C_i near the SiO2/4H-SiC(11-20) interface, 6.4 Å into the 4H-SiC from interface 1, bonded to 1 C + 2 Si at charge +2, bonded to 1 C + 3 Si at charge -2 | TASK (remark: one site in one model; the same calculation in HSE06 missed its lab check) | transition level above valence band of 4H-SiC (+2/+1): 0.81 eV | transition level above valence band of 4H-SiC (+1/0): 1.33 eV | transition level above valence band of 4H-SiC (0/-1): 2.11 eV | transition level above valence band of 4H-SiC (-1/-2): 2.44 eV